Calculated properties

We ran DFT-r2SCAN on CHf2In2 (#166) (ε_biax = -1.5% in the (0001) plane) and found that its average DOS within approximately ±0.2 eV of the Fermi level is 0.369 states/eV per atom, its E_strain is 7.296 meV/atom and its mean in-plane normal stress in the tension-positive convention is -4.009 GPa.